Simulation summary

We ran r²SCAN+U on MgNiP<sub>2</sub>O<sub>7</sub> (P1, #1) and found that its maximum longitudinal piezoelectric stress coefficient is 0.73 C/m2, its d<sub>33</sub>,max is 7.8 pC/N, its largest shear piezoelectric strain constant is 14.8 pC/N, its d<sub>h</sub> is 1.9 pC/N and its largest transverse piezoelectric stress coefficient e<sub>31</sub>,f of a film clamped in plane is 0.90 C/m2.